DFT results

We ran HSE06 on monoclinic Y2Zr4O11 (space group Cc, no. 9) and found that its calculated minimum vertical gap between the valence and conduction bands is 5.84 eV and its calculated energy gap including spin-orbit interaction is 5.79 eV.
When triclinic Au2(O2)F6 (space group P-1, no. 2) is calculated with r2SCAN, the calculated minimum vertical gap between the valence and conduction bands is 0.77 eV.
When monoclinic Fe2AlSbS5 (space group P2_1, no. 4) is calculated with r2SCAN+rVV10, the calculated minimum vertical gap between the valence and conduction bands is 0.36 eV.
When rhombohedral Mg3TiO5 (space group R-3m, no. 166) is calculated with r2SCAN, the calculated minimum vertical gap between the valence and conduction bands is 4.21 eV.
We ran HSE06 on MnFeF6 (space group P-3) and found that its calculated minimum vertical gap between the valence and conduction bands is 3.34 eV, its D_calc is 3.02 g/cm3 and its energy above the lowest-energy combination of other phases is 11 meV/atom.
When tetragonal RbSiNH4F14 (space group I-4, no. 82) is calculated with HSE06, the calculated minimum vertical gap between the valence and conduction bands is 6.54 eV.
We ran HSE06 on monoclinic CaMnNbN3 (space group Cc, no. 9) and found that its calculated minimum vertical gap between the valence and conduction bands is 2.98 eV.
When triclinic VMoS4F (space group P-1, no. 2) is calculated with r2SCAN+rVV10, the calculated minimum vertical gap between the valence and conduction bands is 0.41 eV.